formula; symmetry; functional; remark; electron affinity χ from a semilocal functional [eV]; VBM depth below vacuum (semi-local functional) [eV]
(110)-oriented zinc-blende BeTe surface; -; r2SCAN+rVV10; -; 3.14; 5.43
(221)-oriented Ag2HgSiTeS3 surface; Cm, No. 8; r2SCAN+rVV10; a learned potential puts a cut that couldn't be used 0.09 J/m² lower; 4.92; 5.55